{"compound": "CY3", "space_group": "R-3m", "method": "PET-OMat-S (machine-learned potential)", "volume [Å³ per atom]": 25.5}